Computed values

| compound | symmetry | case | functional | remark | highest optical phonon frequency at Γ [cm⁻¹] |
|---|---|---|---|---|---|
| SnGeTe$_{2}$ | R-3m, rhombohedral | (0001) biaxial strain, ε = +3.6% | DFT-LDA | without LO-TO splitting | 137 |